Formula & Symmetry & Case & Method & Remark & Result \\
\hline
bare anatase TiO2(101) & - & C atom (bonded to 2 O and C) of intact adsorbed CF3COOH, coverage 0.86 per nm² & r2SCAN ΔSCF on r2SCAN+rVV10 geometries & its lab check passed, but had no case like this; less sure, as electrons probably drifted into a level that the hole pulls down & core-level C 1s binding energy (from the vacuum level of the adsorbate-free surface, calibrated to one measured line) 295.08 eV \\
N on Si's site with added H near the interface of pseudomorphic Si0.75Ge0.25 on Si(001) & - & within Si$_{0.75}$Ge$_{0.25}$, 3.1 Å from interface no. 1 & r²SCAN & one site in one model; this method missed its lab check & Si-H bond length (charge state 0) 1.472 Å; harmonic Si-H stretch wavenumber (charge state 0) 2273 cm-1; anharmonic Si-H stretch wavenumber (charge state 0) 2184 cm-1; harmonic Si-D stretch wavenumber (charge state 0) 1635 cm-1; anharmonic Si-D stretch wavenumber (charge state 0) 1590 cm-1 \\
otherwise H-covered Si(110) & - & band of the Si-H stretch of SiH bonded to three Si (one mode per cell) beside the reacting site before the step Si2H6(g) → SiH3* + SiH3* (at two bonded surface atoms (bare Si and bare Ge)), 1.3 nm² cell & PBEsol & - & mean length of the stretching bonds 1.509 Å \\
hydroxylated m-HfO$_{2}$(-111) with 2.3 terminal and 2.3 bridging OH groups per nm² & - & reaction O-H* + Sn(NMe2)4 → O-Sn(NMe2)3* + HNMe2 (first ligand exchange), 1.31 nm² surface cell & rev-vdW-DF2//r2SCAN+rVV10 & r2SCAN+rVV10 missed its lab check on barriers; the path ends above the lowest product, and the step's own rise may be far lower & overall barrier (largest rise from any state to a later one, desorption included) 0.59 eV \\
ordered Hf$_{0.5}$Zr$_{0.5}$O$_{2}$ & Pc & La$_{\mathrm{Zr}}$-V$_{\mathrm{O}}$ pair, 1Hf+2Zr-coordinated O site (mean 2.11 Å), net spin polarization 0 μB in the -1 charge state and 1 μB in the -2 charge state & r²SCAN & one charge is never the lowest (negative U); this method missed its lab check & transition level above valence band (-1/-2) 4.39 eV; transition level below conduction band (-1/-2) 0.07 eV \\
the aqueous cleavage of the Ge-Ge bond of Ge(GeH3)2(OH)-GeH3 (a cluster model of germanium) by acid hydrolysis with H3O⁺ & - & 3 further explicit waters, etchant at 1 mol/L, direct path with no adduct & ωB97M-V/SMD//B3LYP-D4 & this method missed its lab check; the change with temperature is unreliable; probably too high, as the hydronium must stay beside the bond; ωB97M-V's barriers for Ge and SiGe are far above those from measured etch rates & Gibbs energy barrier at 80 °C (largest rise from the reactants or any minimum reached first) 174.8 kJ/mol; log10 of the Eyring rate per bond in s⁻¹ (80 °C, 1 mol/L of etchant) -13.0; Gibbs energy barrier at 160 °C (largest rise from the reactants or any minimum reached first) 190.9 kJ/mol; log10 of the Eyring rate per bond in s⁻¹ (160 °C, 1 mol/L of etchant) -10.1 \\
homogeneous gas-phase silylation step MoOF$_{4}$ + Si$_{2}$Cl$_{6}$ → MoO(SiCl$_{3}$)F$_{3}$ + SiCl$_{3}$F & - & - & r2SCAN-D4//ωB97X-D3(BJ) & not checked against measurements & reaction enthalpy at 298 K -29.3 kJ/mol \\
(0001)-oriented wurtzite Al$_{0.67}$Sc$_{0.33}$N between short-circuited titanium-terminated TiN(111) electrodes & - & 8 cation planes thick, ordered alloy with zigzag chains of the rarer cation, rock-salt TiN strained to fit the film, single domain, with Al in place of the metal of the electrode's first plane at its top interface, polarized away from the top interface & LDA on r2SCAN+rVV10 geometries & not checked against measurements; the electrode is strained by up to 5.6%; an interface reacted & shift of the top interface's electron barrier from the unmodified interface's -0.20 eV \\
bare rutile SnO2(110) & - & ordered monolayer of the carboxylic acid C13H23F3O2 (R-COOH → RCOO* + H*, R = 12,12,12-trifluorododecyl, H* on a surface anion), 4.66 molecules per nm², 2 per cell & rev-vdW-DF2 & this kind of calculation missed its lab check; sensitive to the slab's thickness; not every molecule is bonded to the surface; protons moved, so the layer isn't quite the equation's product & monolayer thickness (from the uncoated surface's top atom to the molecules', not counting H) 15.4 Å \\
Ni & Fm-3m & in shear on (110) along [001], other stresses relaxed & PBEsol & past the first instability in PBEsol & magnetic moment (per 1-atom cell, at 32.4% shear strain) 0.61 μB; magnetic moment (per 1-atom cell, at 33.2% shear strain) 0.61 μB; magnetic moment (per 1-atom cell, at 35% shear strain) 0.61 μB \\
Ge at the Σ11 (113)[1-10] symmetric tilt grain boundary of fcc Cu & - & one impurity atom per 0.85 nm² & r²SCAN & not checked against measurements & free-surface segregation energy from a substitutional site in bulk Cu (negative if bound) (solute at its most stable site on either fracture surface) -0.95 eV \\
boron nitride & F-43m & H$_{\mathrm{N}}$, q = +1, 1 unpaired spin & HSE06 (partly with r2SCAN force constants) + T-matrix & not checked against measurements; the defect's scattering is probably a little low; a charged defect's resonance can depend on the cell's size; leaves out scattering by the defect's spin or reorientation; from a small supercell, whose images affect the defect strongly & lowest resonant phonon-scattering frequency (sharp or broad, from the scattering phase shifts) 9.3 THz \\
gallium arsenide & - & Ga$_{\mathrm{As}}$-Zn$_{\mathrm{Ga}}$ pair, charge 0, spin 1/2, about Cs symmetry, nucleus: Zn with 3 As at 2.39 to 2.40 Å, part of the defect, 3.13 Å from the atom with the most spin & HSE06 & probably depends on the cell's size & quadrupole coupling eQVzz/h of ⁶⁷Zn 53.5 MHz; field-gradient asymmetry η 0.02; net spin on the atom (in its Voronoi cell) 0.002 electrons; net s spin on the atom (in its PAW sphere) -0.001 electrons; net p spin on the atom (in its PAW sphere) 0.001 electrons; net d spin on the atom (in its PAW sphere) 0.001 electrons \\
gaseous IrI3 & - & name: iridium triiodide & binary-encounter-Bethe (BEB) theory on G0W0 levels//ωB97X-D3(BJ) & not checked against measurements; a ground state's spin is unsure & total electron-impact ionization cross section at 70 eV 23.3 Å²; total electron-impact ionization cross section at 100 eV 21.5 Å²; total electron-impact ionization cross section at 200 eV 16.0 Å²; total electron-impact ionization cross section at 500 eV 8.93 Å²; total electron-impact ionization cross section at 1000 eV 5.30 Å² \\
β-Si3N4(0001) with 6.0 F and 6.0 NH per nm² & - & recoil ejection of H from the surface, kick 25° from the outward normal at a random open azimuth to the H atom, which has 1 H-N bond to the surface and lies 0.45 Å below the highest atom, 1.50 nm² cell at 0 K & RPBE on r2SCAN geometries & not checked against measurements & frozen-atom removal energy (to take neutral H far away with every atom frozen) 4.76 eV \\
unmodified AlN (10-10) surface & - & ordered monolayer of the carboxylic acid C7HF5O2 (R-COOH → RCOO* + H*, R = pentafluorophenyl, H* on a surface anion), coverage 4.32 molecules nm⁻², 2 per surface cell & optB88-vdW on rev-vdW-DF2 geometries & this kind of calculation missed its lab check; such changes were mostly too negative & change in work function on coating (the step in the vacuum level, with no band bending) 0.39 eV \\
thermal ALD of TiSi on Si-terminated TiSi(210) (setting with b < c < a) by sequential exposure to Ti(C$_{6}$H$_{6}$)$_{2}$, SiH$_{4}$ and finally H$_{2}$ & - & doses: 10 Pa for 2 s then 100 Pa for 10 s then 100 Pa for 10 s, with 5 s purges & a mean-field microkinetic model on optB88-vdW//rev-vdW-DF2 (worse than guessing on published processes) & this model missed its lab check; the model has no sink for the precursor's carbon, so any that stays limits growth; self-limited growth, off the film's composition & net Si growth per cycle (400 °C) 3.1 atoms/nm²; net Ti growth per cycle (400 °C) 1.7 atoms/nm² \\
reaction SiH$_{3}$Cl* → SiH$_{2}$Cl* + H* on Si-terminated NbSi$_{2}$(10-12) precovered with 3.9 N(CH$_{3}$)$_{2}$ per nm² & - & surface cell area 1.53 nm² & optB88-vdW//rev-vdW-DF2 & the same calculation in rev-vdW-DF2 missed its lab check on clean surfaces' barriers; an adsorbed state may be short-lived; the layer rearranges into a higher form than its reference, and a lower one may exist & activation barrier from the adsorbed reactant 0.34 eV \\
gaseous ZnEtPh & - & name: ethyl(phenyl)zinc & G0W0@ωB97X-D3(BJ)//ωB97X-D3(BJ) & not checked against measurements & binding energy of occupied level 20 (counted from the highest, with levels of like energy grouped) 26.0 eV \\
indium phosphide & - & Ga$_{\mathrm{P}}$, charge -1, spin 1/2, about C1 symmetry, nucleus: P with 4 In at 2.56 to 2.57 Å, 4.24 Å from the atom with the most spin & HSE06 & the isotropic part lacks core polarization & isotropic ³¹P hyperfine coupling a 63.1 MHz; axial ³¹P hyperfine coupling b (A∥ = a + 2b) 19.0 MHz \\
Ni(CH$_{3}$)Cl* + H* -> NiCl* + CH$_{4}$* step on the Al-terminated NiAl(100) slab & - & - & harmonic transition-state theory on RPBE//rev-vdW-DF2 & - & log10 of the forward rate constant in s⁻¹ (200 °C, per site at unit coverages) 2.6; log10 of the forward rate constant in s⁻¹ (300 °C, per site at unit coverages) 4.5; log10 of the forward rate constant in s⁻¹ (400 °C, per site at unit coverages) 5.9; log10 of the backward rate constant in s⁻¹ (300 °C, per site at unit coverages) 3.4 \\
N diffusion along the Σ11 (113)[1-10] symmetric tilt grain boundary in fcc Au & - & - & r²SCAN & this method missed its lab check & energy of the substitutional N above the most stable state of N there 0.23 eV; energy of the interstitial N above the most stable state of N there 0.00 eV \\
clean (0001) surface of hexagonal La$_{2}$O$_{3}$ & - & Si atom (in Cl2HSi; bonded to H and 2 Cl, and to O of the surface) of reacted SiHCl3 (split into Cl2HSi (on La and O) and Cl (on La)), adsorption density 0.83 nm⁻² & r2SCAN ΔSCF on r2SCAN+rVV10 geometries & its lab check passed, but had no case like this; other products may be lower; a little less sure, as it converged slowly & core-level Si 2p3/2 binding energy (from the vacuum level of the adsorbate-free surface, calibrated to one measured line) 107.30 eV \\
heavily silicon-doped BP (F-43m, 2.7×10²¹ dopant atoms/cm³ on 6.25% of the phosphorus sites) & - & periodically doped with neutral impurities, r2SCAN cell parameters from before doping, excluding SOC & TASK on r2SCAN geometries & not checked against measurements; the Fermi level is uncertain & Fermi level below the valence band edge 0.561 eV; Fermi level below the conduction band edge 1.903 eV \\
molybdenite (molybdenum disulfide) & P6$_{3}$/mmc & Cl$_{\mathrm{S}}$-Ta$_{\mathrm{Mo}}$ pair, 2H polytype, at the measured lattice, charge 0, atom: Cl with 2 Mo at 2.47 Å, 1 Ta at 2.50 Å and 5 S at 3.17 to 3.19 Å, part of the defect & HSE06 ΔSCF on r2SCAN geometries & such values missed their lab check, which had only other elements & core-level Cl 2p binding-energy shift (relative to Cl on S's site at charge +1) -0.44 eV \\
CuAu-ordered GaAlAs2 & P-4m2 & interstitial Pd, an ordered alloy & DD-RSH-CAM & a lower state may be missing; less sure for a partly filled d or f shell; this method missed its lab check & transition level above valence band (+1/0) 0.18 eV; transition level below conduction band (+1/0) 1.84 eV \\
a-SiN:H ([H] = 20 at.%, cell composition Si$_{44}$N$_{62}$H$_{26}$) & - & one N2 molecule, at one cell's bottleneck, in a ring of 10 Si and 10 N atoms, centred 1.68 Å from the nearest atom of the undisturbed glass, closest contact N to H 2.06 Å & r2SCAN+rVV10 & the glass is a bond-switching model; for the intact gas, which may also react with the glass & length of the hop over the barrier 4.0 Å; largest net move of an atom of the glass in the hop over the barrier 0.6 Å; barrier of that single hop from its shallower side (at coarser settings) 0.04 eV; barrier of that single hop from its deeper side (at coarser settings) 1.59 eV \\
Al(CH$_{3}$)$_{2}$Cl$_{2}$* on Al/Ru-terminated RuAl(110) & - & - & r2SCAN+rVV10//rev-vdW-DF2 & the same calculation in rev-vdW-DF2 missed its lab check; a bond is so stretched that an adsorbate may be little more than its pieces; some starts fell apart, so it may be short-lived; the slab's lower magnetic state isn't used & formation energy (against Al(s), CH4(g), HCl(g) and H2(g)) -3.15 eV \\
amorphous Ga-Zn oxide (Ga:Zn = 1:5) & - & Zn atom (with a share of the trapped electrons; neighbours O at 1.96, 1.99 and 2.07 Å; nearest metal Zn at 2.43 Å; 3.03 Å from the defect) at interstitial H (charge -1; as a hydroxyl; nearest metals Zn at 2.2 Å, Zn at 2.4 Å, Zn at 2.4 Å, Zn at 2.4 Å and Zn at 2.8 Å) & r²SCAN & not checked against measurements; a learned potential made the glass; it may ionize in a larger cell; metals trap two of the electrons, and in HSE06 such forms are almost never as stable as charge +1; includes a lasting rearrangement of the glass; without the cell's charged background, about 0.2 eV higher per unit of positive charge; with the core hole its sign may differ & initial-state Zn 1s binding-energy shift (relative to its element's mean in the defect-free film) 0.18 eV; initial-state Zn 1s binding-energy shift (relative to the same atom without the defect) 0.35 eV \\
aqueous [Fe(C2O4)(OH)(H2O)3]⁻ & - & octahedral, quintet, ligand bound by 2 carboxyl O; ligand, in any protonation state: oxalate & B3LYP-D4/C-PCM with no outer waters & - & highest harmonic wavenumber 3837 cm-1 \\
clean AlSb(110) & - & neutral Be atom on Al's site, 1.61 nm² cell & r2SCAN+rVV10 & this method missed its lab check; may include the trapping of the dopant's carrier & segregation energy from the sixth atomic layer to the top atomic layer (negative if favourable) -0.16 eV; segregation energy from the sixth atomic layer to the second atomic layer (negative if favourable) 0.04 eV; segregation energy from the sixth atomic layer to the third atomic layer (negative if favourable) -0.01 eV; segregation energy from the sixth atomic layer to the fourth atomic layer (negative if favourable) -0.01 eV \\
ordered In$_{0.25}$Al$_{0.75}$P & P-43m & Ir$_{\mathrm{In}}$, ordered alloy & r²SCAN & this charge state isn't settled & distance from the Ir atom to its nearest neighbour, P (charge 0) 2.33 Å; displacement of the Ir atom from the lattice site (charge 0) 0.01 Å; distance from the Ir atom to its nearest neighbour, P (charge -1) 2.35 Å; displacement of the Ir atom from the lattice site (charge -1) 0.00 Å \\